Computed values

Formula & Space group & Theory & Result \\
\hline
tetragonal Cu2ZnZrS4 & I-42m & r2SCAN shifted to the HSE06 gap & long-wavelength refractive index 2.70; clamped-ion dielectric permittivity ε(∞) 7.30; refractive index at 589 nm 3.02; Δn(λ → ∞) 0.074; birefringence value (Δn) at λ = 589 nm 0.120; E_onset (direct absorption, α = 1/μm) 2.43 eV \\
CuMnTiS4 & Imma & r²SCAN & Drude plasma energy ħΩ_p 1.50 eV; v_F,rms 2.37 ×10⁵ m/s; interconnect figure of merit ρλ 57.0 ×10⁻¹⁶ Ω m²; minimum plasma energy ħω_p 1.31 eV; maximum plasma energy ħω_p 1.67 eV; resistivity × MFP along the best axis 47.8 ×10⁻¹⁶ Ω m² \\
tetragonal CoNi2Rh9 & P4/mmm & r²SCAN & net magnetic moment μ 0.75 μB/atom \\
orthorhombic Zr2CuAl & Amm2 & r²SCAN & Drude plasma energy ħΩ_p 3.70 eV; v_F,rms 3.12 ×10⁵ m/s; interconnect figure of merit ρλ 12.1 ×10⁻¹⁶ Ω m²; minimum plasma energy ħω_p 2.59 eV; maximum plasma energy ħω_p 4.68 eV; resistivity × MFP along the best axis 8.44 ×10⁻¹⁶ Ω m² \\
SrCuSeF & P4/nmm & r²SCAN & EFG tensor eigenvalue V_zz for Sr 1.05 ×10²¹ V/m²; strontium electric field gradient (EFG) asymmetry parameter 0.00; Sr quadrupolar coupling magnitude 7.75 MHz; max. NQR freq. (Sr) 1.29 MHz; EFG tensor eigenvalue V_zz for Cu 0.039 ×10²¹ V/m²; copper electric field gradient (EFG) asymmetry parameter 0.00 \\
rhombohedral InGa2Ge & R-3m & r²SCAN & In 5s PDOS per atom integrated over occupied states 1.3; centre of gravity of the occupied In 5s states with respect to the Fermi energy -4.65 eV; In 5p PDOS per atom integrated over occupied states 1.5; centre of gravity of the occupied In 5p states with respect to the Fermi energy -3.62 eV; Ga 4s PDOS per atom integrated over occupied states 1.2; centre of gravity of the occupied Ga 4s states with respect to the Fermi energy -5.75 eV \\
orthorhombic MgTiZnIn & Pmmm & r²SCAN & real part of the dielectric constant at a wavelength of 633 nm 2.9; ε″(633 nm) 22 \\
CsNdF4 & P4/mmm & r²SCAN & heat of formation -3.92 eV atom⁻¹ \\